Calculated properties

r2SCAN gives hexagonal Pt2EuNaP2 (space group P6_3/mmc) a real part of the dielectric function at 633 nm of -6.6 and an imaginary part of the dielectric constant at a wavelength of 633 nm of 12.

r2SCAN gives tetragonal GaRuSc2 (space group P4/mmm) a real part of the dielectric function at 633 nm of 1.2 and an imaginary part of the dielectric constant at a wavelength of 633 nm of 23.

r2SCAN predicts that tetragonal IrYB4 (space group I4/mmm) has a real part of the dielectric function at 633 nm of 13 and an imaginary part of the dielectric constant at a wavelength of 633 nm of 13.

r2SCAN gives tetragonal Sn3Ni12Ta (space group P4/mmm) a real part of the dielectric function at 633 nm of -10 and an imaginary part of the dielectric constant at a wavelength of 633 nm of 23.

r2SCAN gives orthorhombic Ni2Sc2Ge (space group Immm) a real part of the dielectric function at 633 nm of 1.3 and an imaginary part of the dielectric constant at a wavelength of 633 nm of 18.

r2SCAN predicts that hexagonal Pd6BaAs4 (space group P-6m2) has a real part of the dielectric function at 633 nm of -4.3 and an imaginary part of the dielectric constant at a wavelength of 633 nm of 11.

r2SCAN gives Ti2Rh2Zn (space group Immm) a real part of the dielectric function at 633 nm of 5.9 and an imaginary part of the dielectric constant at a wavelength of 633 nm of 19.

r2SCAN gives tetragonal Ga4Cu3PtLa2 (space group P-4m2) a real part of the dielectric function at 633 nm of -7.5 and an imaginary part of the dielectric constant at a wavelength of 633 nm of 16.

r2SCAN gives La8NiSn2 (space group C2/m) a real part of the dielectric function at 633 nm of -2.0 and an imaginary part of the dielectric constant at a wavelength of 633 nm of 21.

r2SCAN predicts that MgInF6 (space group Fm-3m) has a real part of the dielectric function at 633 nm of 1.0 and an imaginary part of the dielectric constant at a wavelength of 633 nm of 0.02.

r2SCAN gives tetragonal Ga2PdNiSr (space group I-4m2) a real part of the dielectric function at 633 nm of -7.8 and an imaginary part of the dielectric constant at a wavelength of 633 nm of 13.

r2SCAN predicts that LaPtAuIn (space group F-43m) has a real part of the dielectric function at 633 nm of -9.2 and an imaginary part of the dielectric constant at a wavelength of 633 nm of 6.6.